crystal & method & remark & standard deviation over sites beside voids of the lowest single-hop barrier (charge 0, N2 moves to another place) [eV] \\
\hline
interstitial molecular N2 in amorphous indium zinc oxide (In:Zn = 1:2) & r²SCAN & a learned potential made the glass; not checked against measurements; a lower hop is often missed; one hop doesn't show how mobile it is & 0.69 \\